- ZrMo2O7 [P21/c]: r²SCAN+rVV10 theoretical density 5.66 g cm⁻³, signed distance to the hull of all other phases (positive above) 48 meV atom⁻¹, cohesive energy 6.38 eV atom⁻¹, density of states at the Fermi energy 0.23 per eV per atom